With HSE06 (relaxed in HSE06), we obtain for an interstitial N2 molecule in a-InZnO with In:Zn = 1:2 (EF at the conduction band minimum, N2 gas reservoir, average for sites adjoining voids) (remark: a learned potential made the glass; not checked against measurements; without dispersion) a formation energy (charge 0) of 1.70 eV.
With r2SCAN+rVV10//rev-vdW-DF2, we obtain for SiFCH3 on Si-terminated hexagonal MoSi2(10-11) (remark: the same calculation in rev-vdW-DF2 missed its lab check) a formation energy (against CH4(g), SiH4(g), HF(g) and H2(g)) of -1.95 eV.
Calculations on interstitial F in amorphous In-Ga oxide (In:Ga = 1:5) (at a site where it rests at charge -1 as a fluoride ion, with F bonded to Ga at 1.98 Å, Ga at 2.04 Å, Fermi level at the conduction band minimum, against ½F2) with r²SCAN (remark: a learned potential made the glass; not checked against measurements; one site in one model) yield a formation energy (charge -1) of -3.19 eV.
Calculations on an interstitial O2 molecule in amorphous In-Ga-Zn oxide (In:Ga:Zn = 2:1:1) (at a site beside a void where it rests at charge 0 as a triplet O2 molecule, with O bonded to no metal, and O bonded to Zn at 2.38 Å, In at 2.63 Å, Fermi level at the conduction band minimum, against O2 gas) with HSE (remark: a learned potential made the glass; not checked against measurements, and a related check on crystals missed; without dispersion; one site in one model) yield a formation energy (charge 0) of 1.30 eV, a formation energy (charge -1) of 0.72 eV and a formation energy (charge -2) of -0.10 eV.
Calculations on CH3N(CH2)CCH2 adspecies on the Si termination of NiSi2(111) with optB88-vdW//rev-vdW-DF2 (remark: the same calculation in rev-vdW-DF2 missed its lab check) yield a formation energy (against CH4(g), NH3(g) and H2(g)) of 3.94 eV.
With r2SCAN+rVV10//rev-vdW-DF2, we obtain for cyclo[C(CHCH3)CHCHCHCHCH] adsorbed on Ru(0001) precovered with 2.0 CN per nm² (cell cross-section 1.02 nm^2) (remark: the same calculation in rev-vdW-DF2 missed its lab check on clean surfaces) a formation energy (against CH4(g) and H2(g)) of 5.36 eV and a change in adsorption energy from the clean surface (positive if weaker) of -0.18 eV.
Calculations on amorphous gallium zinc oxide (1:5 Ga:Zn) with one O replaced by Cl (EF at CBM, vs. ½Cl2 and ½O2, original O-site coordination: 1 Ga (1.84 Å) + 3 Zn (1.96, 2.06, 2.15 Å)) with r²SCAN (remark: a learned potential made the glass; not checked against measurements; one site in one model; the ion has left its site, so it's more like an interstitial near a neutral vacancy) yield a formation energy (charge -1) of 1.99 eV.
With RPBE//rev-vdW-DF2, we obtain for incoming N atom adsorbed on Ir(111) with 7.8 CH per nm² already on the surface (cell cross-section 1.03 nm^2) (remark: the same calculation in rev-vdW-DF2 missed its lab check on clean surfaces) a formation energy (against NH3(g) and H2(g)) of 1.58 eV and a change in adsorption energy from the clean surface (positive if weaker) of 0.67 eV.